Computed values

According to r²SCAN, the N-terminated rock-salt TaN(111) / MnP-type NiSi(010) junction (listed from the bottom up, matched at 10:3 surface cells, strained by up to 1.7%, each crystal's close-packed rows turned from the last one's by 7°) (remark: an idealized interface; a layer is distorted or partly rebuilt) has a net areal charge density σ_Bader of the lower TaN of -4.1 e/nm² and an upper-NiSi net Bader charge per unit area of 4.1 e/nm².